AuCuSn2(010) (space group Imm2), 16.0 Å film by GGA-PBE -> mean distance to the closest neighbouring atom 2.672 Å, slab thickness d between the centres of the outermost atoms 15.74 Å, shortest interatomic distance 2.495 Å
hcp Co (space group P63/mmc), (0001) surface, 7.9 Å film by GGA-PBEsol -> mean distance to the closest neighbouring atom 2.387 Å, slab thickness d between the centres of the outermost atoms 5.882 Å, shortest interatomic distance 2.387 Å
NbPSe(001) (space group Immm), 6.2 Å film by GGA-PBEsol -> mean distance to the closest neighbouring atom 2.486 Å, slab thickness d between the centres of the outermost atoms 5.000 Å, shortest interatomic distance 2.265 Å
Ti2GeSi3(100) (space group C2), 4.2 Å film by GGA-PBEsol -> mean distance to the closest neighbouring atom 2.460 Å, slab thickness d between the centres of the outermost atoms 2.441 Å, shortest interatomic distance 2.407 Å
SnSiO4(010) (space group Cmmm), 13.0 Å film by GGA-PBE -> mean distance to the closest neighbouring atom 1.868 Å, slab thickness d between the centres of the outermost atoms 12.24 Å, shortest interatomic distance 1.765 Å
SnMoS2Se2 (space group Pm), sheet, 2 layers by PBE+D3(BJ) -> mean distance to the closest neighbouring atom 2.482 Å, distance between the outermost atomic planes 9.044 Å, avg. interlayer spacing 5.821 Å
In2AlP2Sb(010) (space group Imm2), 6.3 Å film by GGA-PBEsol -> mean distance to the closest neighbouring atom 2.529 Å, slab thickness d between the centres of the outermost atoms 4.965 Å, shortest interatomic distance 2.404 Å
Pt2SeS3, 2D form by GGA-PBEsol -> mean distance to the closest neighbouring atom 2.394 Å, distance between the outermost atomic planes 2.599 Å, a-axis lattice constant 3.571 Å, cell length b 6.189 Å, average distance d_avg from S to the 3 nearest atoms 2.384 Å, average distance d_avg from Se to the 3 nearest atoms 2.481 Å
InGaSeTe (space group Cm), 2D form, 3 layers by rev-vdW-DF2 -> mean distance to the closest neighbouring atom 2.618 Å, distance between the outermost atomic planes 13.33 Å, avg. interlayer spacing 4.985 Å
AgLiS (space group Cmcm), (100) surface, 9.0 Å film by DFT-LDA -> mean distance to the closest neighbouring atom 2.347 Å, slab thickness d between the centres of the outermost atoms 7.131 Å, shortest interatomic distance 2.322 Å
K (space group Im-3m), (110) surface, 11.1 Å film by GGA-PBEsol (remark: doubtful) -> mean distance to the closest neighbouring atom 4.465 Å, shortest interatomic distance 4.465 Å
MgCdZn2S4 (space group P3m1), (11-20) surface, 5.9 Å film by GGA-PBEsol -> mean distance to the closest neighbouring atom 2.313 Å, slab thickness d between the centres of the outermost atoms 4.378 Å, shortest interatomic distance 2.239 Å
antifluorite Mg2Sn(110) (space group Fm-3m), 9.5 Å film by GGA-PBEsol -> mean distance to the closest neighbouring atom 2.881 Å, slab thickness d between the centres of the outermost atoms 7.377 Å, shortest interatomic distance 2.851 Å
chalcopyrite MgSiP2 (space group I-42d), (110) surface, 12.2 Å film by GGA-PBEsol -> mean distance to the closest neighbouring atom 2.292 Å, slab thickness d between the centres of the outermost atoms 10.98 Å, shortest interatomic distance 2.126 Å
perovskite NaSbO3 (space group Pnma), (100) surface, 8.2 Å film by r²SCAN -> mean distance to the closest neighbouring atom 1.998 Å, slab thickness d between the centres of the outermost atoms 7.927 Å, shortest interatomic distance 1.861 Å
Na2TaNbO6(11-20) (space group R-3), 5.5 Å film by GGA-PBE -> mean distance to the closest neighbouring atom 1.946 Å, slab thickness d between the centres of the outermost atoms 4.763 Å, shortest interatomic distance 1.784 Å